First-principles data

We ran r2SCAN+rVV10 on (NH4)3Ta2(NH)3Cl7 in Cmcm, no. 63 and found that its ΔEf is -0.81 eV/atom.

We ran r2SCAN on Ca3LaPt8 in R3m and found that its reflectivity for light of wavelength 450 nm is 51 %, its reflectivity for light of wavelength 550 nm is 58 %, its reflectivity for light of wavelength 633 nm is 57 % and its reflectivity for light of wavelength 650 nm is 58 %.